DFT results

r2SCAN run on SrAgVO4 [P21/m] (remark: elastically unstable) finished: stiffness coefficient c46 = -14.1 GPa
r²SCAN+U run on Cu2NiO4 [C2/c] finished: stiffness coefficient c11 = 232 GPa, stiffness coefficient c12 = 111 GPa, stiffness coefficient c13 = 123 GPa, stiffness coefficient c22 = 315 GPa, stiffness coefficient c23 = 68.0 GPa, stiffness coefficient c33 = 202 GPa